Calculated properties

[HSE06] InSiS3 (P-31m): computed minimum direct band gap = 2.86 eV